Computed values

At the HSE06-D3(BJ)//r2SCAN+rVV10 level, the reaction OH* + H* → H2O(g) (recombinative desorption) at an adatom and the nearest rest atom (N-H and Al-OH) on otherwise H-covered AlN(0001)-(2×2) N-adatom surface (1.00 nm² cell) (remark: not checked against measurements; other bonds change too) shows a ΔE_rxn (separated products) of 4.24 eV, a surface reaction energy excluding product desorption of 1.63 eV and an E_des (product) of 2.61 eV.